Calculated properties

zirconium nitride fluoride (001) (P2<sub>1</sub>/m) by band alignment in G0W0 (on r²SCAN's bands) → ionisation energy by G0W0 at the most stable face 6.67 eV, electron affinity by G0W0 3.42 eV
Ag<sub>2</sub>PtF<sub>6</sub> (P-3) by r²SCAN → volume 13 Å³ per atom
V2Au6AlC (P2/m), compare: mixture by DFT-LDA → volume in LDA 14.53 Å³ per atom, formation energy in LDA -0.274 eV per atom
InBr (Cmcm) by r²SCAN+rVV10 → density 5.20 g/cm³, cohesive energy 2.81 eV/atom; vs measured: density 4.96 g/cm³ (orthorhombic)